DFT results

| compound | system | theory | remark | ¹¹⁵In C_Q [MHz] |
|---|---|---|---|---|
| amorphous InGaZnO4 (cooled at 270 K/ps) | In atom (bonded to 5 O; 2.77 Å from the defect) at an O vacancy holding one H (charge +1; as H on metal; the missing O was bonded to 1 In and 2 Zn; nearest metals Zn at 1.8 Å, In at 2.2 Å, Zn at 2.3 Å, In at 2.8 Å and Ga at 3.1 Å) | HSE06 on r²SCAN geometries | such values missed their lab check, which had only other elements; a learned potential made the glass; includes a lasting rearrangement of the glass | 258 |